DFT results

Calculations on a free-standing (011) film of 8 cation layers cut from polar orthorhombic (Pca21) HfO2 (polar axis c, with 4 H2O taken up on each face and 1 × (H⁺ taken off on the positive face and H⁺ added on the negative face) per 37 Å² cell) with one-shot HSE06 on r2SCAN+rVV10 orbitals and geometries (remark: not checked against measurements) yield a surface formation energy (mean of both faces, relative to the crystal and free H2O at 0 K) of -0.27 J/m2, an energy with respect to the bulk monoclinic (P21/c) phase and isolated H₂O at 0 K of -6.0 meV per cation and a polymorph energy of the bulk from which the slab was cut, measured from the monoclinic (P21/c) bulk of 71.9 meV per cation.